With PET-OMat-S (machine-learned potential), we obtain for BaCu2AgIn (I4mm) (remark: doubtful: the cell and its end members may not have kept one structure) a ΔE_mix vs. I4mm BaAg3In and I4mm BaCu3In of 3.300 meV atom⁻¹.